First-principles data

With r2SCAN meta-GGA, we obtain for a N_C center (site 8 of 8) in ordered Hf0.5Ti0.5C in No. 160 (x_N = 4.17%) a density of electronic states g(E) within roughly 0.4 eV on either side of the Fermi level of 0.134 states/eV per atom. Calculations on a neutral Ag-on-Zn antisite in LaAg8Zn4 in C2/m (26-atom cell) with DFT (PBEsol) yield a density of electronic states g(E) within roughly 0.4 eV on either side of the Fermi level of 0.409 states/eV per atom. Calculations on an As_Pd center in B20 PdAl (1-in-16 replacement) with rVV10 yield a density of electronic states g(E) within roughly 0.4 eV on either side of the Fermi level of 0.228 states/eV per atom. Calculations on a neutral Pt vacancy in MoRh4Pt4 in I4/mmm (27-atom cell) with r2SCAN meta-GGA yield a density of electronic states g(E) within roughly 0.4 eV on either side of the Fermi level of 0.899 states/eV per atom. Calculations on a C_i (q = 0) center in Pt9CuIn2 in No. 123 (cell size N_atoms = 24) with HSE06 hybrid DFT yield a density of electronic states g(E) within roughly 0.4 eV on either side of the Fermi level of 0.490 states/eV per atom. Calculations on Hf5ZrC4N2 in No. 156 with TM yield a density of electronic states g(E) within roughly 0.4 eV on either side of the Fermi level of 0.173 states/eV per atom. With HISS, we obtain for Mg3Au2In in No. 26 a density of electronic states g(E) within roughly 0.4 eV on either side of the Fermi level of 0.243 states/eV per atom. With HSE06 hybrid DFT, we obtain for Ti2Nb4Ni9 in No. 8 a density of electronic states g(E) within roughly 0.4 eV on either side of the Fermi level of 0.618 states/eV per atom. With r2SCAN+SOC, we obtain for a Va_La (q = 0) center in lanthanum platinum bismuthide in No. 186 (cell size N_atoms = 54) a density of electronic states g(E) within roughly 0.4 eV on either side of the Fermi level of 0.267 states/eV per atom. Calculations on a W_Ti center (site 1 of 2) in Ti4MoC5 in No. 166 (1-in-16 replacement) with DFT (PBEsol) yield a density of electronic states g(E) within roughly 0.4 eV on either side of the Fermi level of 0.299 states/eV per atom. With optB88-vdW, we obtain for dicalcium cuprate in No. 71 a density of electronic states g(E) within roughly 0.4 eV on either side of the Fermi level of 0.129 states/eV per atom. Calculations on a W_Pt center in fluorite-type PtSn2 (1-in-8 replacement) with HISS yield a density of electronic states g(E) within roughly 0.4 eV on either side of the Fermi level of 0.291 states/eV per atom.